A two-dimensional crystal of AlGaS<sub>3</sub> (Cmc2<sub>1</sub>) (2-layer stack) was studied in PBEsol+D3, where its computed minimum direct band gap equals 2.803 eV.
The (100) surface of NaCaClBr2 (Cmcm) (4.1 Å film) was studied in r²SCAN+D3(BJ), where its computed minimum direct band gap equals 4.710 eV.
Within HLE16, the (10-11) surface of PdTl2F6 (P-3m1) (10.4 Å film) is found to have a computed minimum direct band gap of 1.759 eV.
Within N12-SX, the SnPb<sub>4</sub>SSe<sub>4</sub>(100) surface (I4/m) (t<sub>film</sub> = 19.1 Å) is found to have a computed minimum direct band gap of 1.317 eV.